First-principles data

* Rh3PuB2 (P6/mmm): DFT-r2SCAN n(B 2p) per atom summed over filled states 2.3, centroid of the occupied B 2p PDOS (EF = 0) -4.64 eV
* RhCu5Al6 (Cmmm): DFT-r2SCAN abs. cross section per particle volume (small sphere in water, 400–700 nm) 12 μm²/μm³, abs. cross section per particle volume (small sphere in water, 700–1350 nm) 4.5 μm²/μm³
* RbTl2ScBr6 (R-3): DFT-HSE06 calculated lowest direct bandgap 4.20 eV, calculated fundamental gap including spin–orbit effects 4.02 eV, calculated smallest direct gap including spin–orbit coupling (SOC) 4.02 eV
* AgPdCa6 (I4/mmm): DFT-r2SCAN heat of formation -0.23 eV/atom